DFT results

Formula & Space group & experiment & Theory & Heat of formation [eV/atom] \\
\hline
Au4Ca3 & R-3 & - & DFT (r2SCAN) & -0.8 \\
HfRb2O3 & P2_1 & - & r2SCAN0 & -2.6 \\
Ti2Ni2YLa3O12 & P-1 & - & DFT (r2SCAN) & -3.2 \\
AuScSi & F-43m & - & DFT (r2SCAN) & -0.7 \\
CsMo3Te3 & P63/m & - & DFT (r2SCAN) & -0.6 \\
hexagonal Y2O2S & P-3m1 & - & DFT (r2SCAN) & -3.5 \\
TeO2 & Pbca & formation enthalpy = -77.1 kcal/mol (tellurite) & HSE06+D3 & -0.9 \\
Y4AsS3 & I4/mmm & - & DFT (r2SCAN) & -2.2 \\
USr3O6 & P2_1/c & USr3O6 (P21): formation enthalpy = -3263.5 kJ/mol, or -3.3824 eV/atom (single crystal, 298.15 K, solution calorimetry) & r2SCAN+U & -3.4 \\
Zn2CdTeIBr3 & Imm2 & - & DFT (r2SCAN) & -0.8 \\
FeNiB2 & Pmc21 & - & DFT (r2SCAN) & -0.3 \\
NbTlO2F2 & Pc & - & DFT (r2SCAN) & -2.7 \\
CdNd2Te4 & Fd-3m & - & r2SCAN+rVV10 & -1.3 \\
TeSe & P1 & - & r2SCAN+rVV10 & 0.0 \\
BiNdOS2 & P4/nmm & - & HSE06+D3 & -1.9 \\
NaNbO3 & P-31c & NaNbO3 (Pbcm): formation enthalpy = -1315.9 kJ/mol (298 K) & r2SCANh & -2.7 \\